Calculated properties

1. wurtzite GaN with In on 16.7% of the cation sites, (0001) film at +1% biaxial strain, one quasi-random Ga40In8N48 cell: DFT (r2SCAN) (remark: not checked against measurements) static dielectric constant perpendicular to c at fixed strain 10.51, clamped static relative permittivity along the c axis 11.45
2. cation-deficient wurtzite Al₀.₇₅Sc₀.₂₅N with 4.17% of cation sites vacant to compensate Si on 12.5% of cation sites, cell and ions relaxed to zero stress, single Al₂₈Sc₁₂Si₆N₄₈ SQS cell: DFT (r2SCAN) static dielectric constant perpendicular to c at fixed strain 9.51, clamped static relative permittivity along the c axis 13.72
3. zinc- and germanium-codoped wurtzite AlN, with 8.33% and 8.33% of cation sites occupied, respectively, cell and ions relaxed to zero stress, single Al₄₀Zn₄Ge₄N₄₈ SQS cell: DFT (PBEsol) static dielectric constant perpendicular to c at fixed strain 8.74, clamped static relative permittivity along the c axis 10.30
4. wurtzite AlN with Mg on 25% of the cation sites and Ti on 25% of the cation sites, stress-free, one quasi-random Al24Mg12Ti12N48 cell: hybrid DFT (HSE06) static dielectric constant perpendicular to c at fixed strain 9.69, clamped static relative permittivity along the c axis 12.20
5. w-Al₀.₇₅Sc₀.₂₅N:Ga with Ga at 8.33% of cation sites, cell and ions relaxed to zero stress, single Al₃₂Sc₁₂Ga₄N₄₈ SQS cell: DFT-LDA static dielectric constant perpendicular to c at fixed strain 9.54, clamped static relative permittivity along the c axis 12.51
6. magnesium- and zirconium-codoped wurtzite Al₀.₇₅Sc₀.₂₅N, with 2.08% and 2.08% of cation sites occupied, respectively, cell and ions relaxed to zero stress, single Al₃₄Sc₁₂ZrMgN₄₈ SQS cell: DFT-LDA static dielectric constant perpendicular to c at fixed strain 9.60, clamped static relative permittivity along the c axis 12.98
7. wurtzite AlN with Mg on 16.7% of the cation sites and Zr on 16.7% of the cation sites, (0001) film at -1% biaxial strain, one quasi-random Al32Mg8Zr8N48 cell: DFT-LDA (remark: not checked against measurements) static dielectric constant perpendicular to c at fixed strain 9.80, clamped static relative permittivity along the c axis 12.94
8. wurtzite AlN with substitutional Mg on 6.25% of cations, charge-compensated by N vacancies on 2.08% of the N sublattice, cell and ions relaxed to zero stress, single Al₄₅Mg₃N₄₇ SQS cell: DFT (PBEsol) static dielectric constant perpendicular to c at fixed strain 8.45, clamped static relative permittivity along the c axis 10.08
9. wurtzite Al0.75Sc0.25N with C on 4.17% of the anion sites and O on 4.17% of the anion sites, stress-free, one quasi-random Al36Sc12C2N44O2 cell: hybrid DFT (HSE06) static dielectric constant perpendicular to c at fixed strain 8.97, clamped static relative permittivity along the c axis 14.03
10. w-AlN:Dy with Dy at 8.33% of cation sites, cell and ions relaxed to zero stress, single Al₄₄Dy₄N₄₈ SQS cell: hybrid DFT (HSE06) static dielectric constant perpendicular to c at fixed strain 8.37, clamped static relative permittivity along the c axis 10.18
11. w-Al₀.₆₇Sc₀.₃₃N:Gd with Gd at 12.5% of cation sites, cell and ions relaxed to zero stress, single Al₂₆Sc₁₆Gd₆N₄₈ SQS cell: DFT (r2SCAN) static dielectric constant perpendicular to c at fixed strain 10.63, clamped static relative permittivity along the c axis 14.90
12. w-AlN:Sc with Sc at 41.7% of cation sites, (0001) film, in-plane biaxial strain +1%, a single quasi-random Al₂₈Sc₂₀N₄₈ configuration: DFT-LDA (remark: not checked against measurements) static dielectric constant perpendicular to c at fixed strain 10.32, clamped static relative permittivity along the c axis 18.20